Computed values

Within r²SCAN molecular dynamics, the recoil ejection of Co from the surface of bare Co(0001) slab (kick 25° from the outward normal at a random open azimuth to the Co atom, which has 9 Co-Co bonds to the surface and is outermost, 0.63 nm² cell at 0 K, one trajectory after a recoil of 7.9 eV) is found to have a greatest force pulling the Co back of 2.07 eV/Å, a rise of the Co at the greatest force of 2.33 Å, an angle of its flight from the normal (as the Co comes clear) of 63 degrees, a kinetic energy of its lateral motion (as the Co comes clear) of 1.15 eV, a kinetic energy of the slab (as the Co comes clear) of 0.25 eV and a largest displacement in the slab (as the Co comes clear) of 0.29 Å.